Calculated properties

r2SCAN+rVV10 gives Se-Te-Ge glass (10 at.% Te and 5 at.% Ge, balance Se) (remark: a learned potential made the glass) a harmonic heat capacity (500 K) of 0.294 J/(g K) and a harmonic heat capacity (600 K) of 0.295 J/(g K).
r2SCAN+rVV10 gives Se-Ge-S-Te glass (21 at.% Ge, 20 at.% S and 12 at.% Te, balance Se) (remark: a learned potential made the glass) a harmonic heat capacity (500 K) of 0.328 J/(g K) and a harmonic heat capacity (600 K) of 0.330 J/(g K).